Simulation summary

* amorphous indium gallium zinc oxide (In:Ga:Zn = 1:1:4 in atomic ratio) with interstitial chlorine, at a site where it rests at charge -1 as a chloride ion, with Cl bonded to Zn at 2.42 Å, In at 2.60 Å, Zn at 2.71 Å, Fermi level at the conduction band minimum, against ½Cl2: HSE06 (relaxed in HSE06) (remark: a learned potential made the glass; not checked against measurements; one site in one model) charged-state formation energy (q = -1) -1.38 eV